Task: estimate the PET-OMat-S (machine-learned potential) result for Mg2Cd2ZnTe5 (R3m) (remark: without LO-TO splitting).
Answer: maximum zone-center phonon frequency (no LO-TO splitting) 267 1/cm

Q: What does PBEsol give for AuCs2I (Fm-3m)?
A: The stiffness matrix element C44 is 6.93 GPa, the VRH Poisson's ratio is 0.273, the longitudinal sound velocity v_l (polycrystalline) is 1.978 km s⁻¹, the transverse elastic wave velocity in the polycrystal is 1.105 km s⁻¹ and the Θ_D (elastic) is 105.7 K.

Task: estimate the LDA result for AgHf2Zr (P4/mmm).
Answer: computed band gap 0.00 eV

Q: What does WC give for ordered In0.25Ga0.5Al0.25 (P4/mmm) (remark: doubtful)?
A: The mean carrier speed at the Fermi energy is 11.35 10⁵ m/s.

Q: What does PET-OMat-S (machine-learned potential) give for C2VW (P-6)?
A: The stiffness matrix element C44 is 151.3 GPa, the VRH Poisson's ratio is 0.294, the longitudinal sound velocity v_l (polycrystalline) is 6.960 km s⁻¹, the transverse elastic wave velocity in the polycrystal is 3.757 km s⁻¹ and the Θ_D (elastic) is 567.4 K.

Q: What does HSE06 give for LaPd2Ga3 (P6/mmm) (on the lattice of LaCu2Ga3)?
A: The computed band gap is 0.00 eV.

Q: What does HSE06 give for BeBrCl3Cu2 (Cm) ((010) biaxial strain, ε = -0.8%)?
A: The lattice parameter a is 7.778 Å, the unit cell dimension b is 8.040 Å, the cell length c is 6.163 Å, the density ρ is 3.498 g/cm^3, the average nearest-neighbor distance ⟨d_NN⟩ is 2.141 Å and the shortest center-to-vertex distance in the Be coordination polyhedron is 2.018 Å.

Task: estimate the PET-MAD-S 1.6 (machine-learned potential) result for C2SiTi2V (P-6m2).
Answer: stiffness matrix element C44 166.6 GPa, VRH Poisson's ratio 0.236, longitudinal sound velocity v_l (polycrystalline) 8.376 km s⁻¹, transverse elastic wave velocity in the polycrystal 4.923 km s⁻¹ and Θ_D (elastic) 720.5 K